Simulation summary

compound & system & method & remark & C_Q(¹⁷O) [MHz] & quadrupolar asymmetry parameter η$_{Q}$ \\
\hline
amorphous InGaZnO4 of low density (5.53 g/cm³) & O atom (bonded to 2 In and 1 Ga; to 3 In and 1 Ga without the defect; 2.33 Å from the defect) at interstitial H (charge -1; as a hydroxyl; nearest metals Zn at 2.4 Å, Ga at 2.5 Å, In at 2.5 Å, In at 2.8 Å and Ga at 3.2 Å) & r2SCAN meta-GGA & such values missed their lab check; a learned potential made the glass; metals trap two of the electrons, and in HSE06 such forms are almost never as stable as charge +1; includes a lasting rearrangement of the glass & 2.62 & 0.89 \\